DFT results

* interstitial C defect in the near-interface region of a SiO2/4H-SiC(1-100) stack, 1.0 Å into the amorphous SiO2 from interface 2, bonded to 1 C + 1 O at charge +2, bonded to 1 C + 1 O + 1 Si at charge -2: HSE06 (remark: one site in one model; includes a wider rearrangement of the stack; the defect moves or rebonds away from this site; not converged with the cell's size; this method missed its lab check) +2/0 CTL referenced to the 4H-SiC VBM 0.20 eV, +2/0 ionization level below the CBM of 4H-SiC 2.94 eV, +2/0 trap level above the valence band edge of amorphous SiO2 2.67 eV, separation between the amorphous SiO2 conduction-band edge and the +2/0 trap level, E_C − E_t 4.80 eV